Computed values

## gaseous Mo(C5H5)(allyl)(CO)2, from the crystal with space group P21/c, 8 formula units per primitive cell, hypothetical packing copied from the Cr analogue, an ordered model of a disordered crystal
rev-vdW-DF2 results
lowest normal-mode frequency (harmonic): 32 cm^-1